Calculated properties

monoclinic Ba₂Cu₃AgO₄ (C2/m) | PBEsol | alloy formation enthalpy from the I41/amd parent compounds BaAg₂O₂ and BaCu₂O₂: -3.435 meV per atom
monoclinic BaCuAgO₂ (C2/c) | r2SCAN+rVV10 (remark: doubtful: it includes the strain energy of another functional's geometry) | alloy formation enthalpy from the I41/amd parent compounds BaAg₂O₂ and BaCu₂O₂: -10.67 meV per atom